Simulation summary

| Compound | Symmetry | Functional | Mean atomic volume [Å³/atom] |
|---|---|---|---|
| Zr3NbAl2C2 | P3m1 | DFT (PBEsol) | 16.2 |